CaGaMgO6Pt in R3 by r2SCAN+D3(BJ)-ATM → formation energy -1.9 eV per atom
Co3Fe2Pd in P4mm, in the unit cell of Fe2Co3Ni by r2SCAN+rVV10 → magnetic moment 1.9 μB per atom
AgO2Sr in C2/m by r2SCAN+D4 (remark: doubtful) → static dielectric constant 18
CaGe2PtZn in I-4m2 by GGA-PBEsol → theoretical band gap 0.0 eV
CaMnO6Si2 in R-3, ε = -3% along [11-20], all other strain components zero by r²SCAN (remark: without LO-TO splitting) → highest zone-center phonon 1101 cm⁻¹
CoPdAg2In in P3m1 by r²SCAN → magnetic moment 0.4 μB per atom
LiNbOsPb in F-43m by HSE → formation energy -0.1 eV per atom
CaMnF6 in R-3, -4.5% uniaxial strain along [0001], other dimensions held by DFT-LDA → largest spin moment on one atom 2.790 μB
Ir2TiWY in I-4m2 by r²SCAN → resistivity from phonons at 300 K (in the basal plane) 23.26 μΩ cm, resistivity from phonons at 300 K (along c) 35.89 μΩ cm, electron-phonon coupling constant λ 0.385, electrons' mean free path at 300 K 6.100 nm
GePt5 in P-1 by r2SCAN+SOC → density of states within about 0.4 eV of the Fermi level 0.773 states/eV per atom
CN2O2Y2 in P-3m1 by r²SCAN → lowest optical phonon at the zone centre (negative if imaginary) 121.0 cm⁻¹, mean lattice thermal conductivity at 300 K 9.635 W/(m K), lattice thermal conductivity across the c axis at 300 K 11.04 W/(m K), mean lattice thermal conductivity at 300 K with a single isotope of each element 9.638 W/(m K)
AgBaCuO2 in C2/c by GGA-PBEsol → theoretical band gap 1.7 eV
MnZn12 in Im-3, in the unit cell of MnAl12 by HSE → density of states within about 0.4 eV of the Fermi level 0.300 states/eV per atom, spin polarisation near the Fermi level -4.71 %, largest spin moment on one atom 4.156 μB
AgS2Sc in P3m1 by r²SCAN → electron effective mass 0.92 electron masses
VSn2I6 in C2/m by DFT-LDA → volume 36 Å³ per atom
CaP4 in P2_1/c by PET-MAD-S 1.6 (machine-learned potential) → volume 23 Å³ per atom